Computed values

[HISS] Cu2O (space group Pn-3m), (311) face, t_film = 3.8 Å (remark: doubtful: it includes the strain energy of another functional's geometry): surface energy = 1.07 J/m2
[DFT-PBEsol] Fe2BaH6 (space group P6/mmm), (10-11) face, t_film = 12.3 Å: density of states within about 0.2 eV of the Fermi level = 0.257 states/eV per atom, spin polarisation near the Fermi level = -36.62 %, largest spin moment on one atom = 2.374 μB
[DFT-PBEsol] Mg2Pd5Al (space group Pbam): elastic Debye temperature = 357.3 K
[DFT-PBEsol] B5PAs3Sb (space group R3m), (11-20) surface, 3.4 Å film: ionization energy = 5.34 eV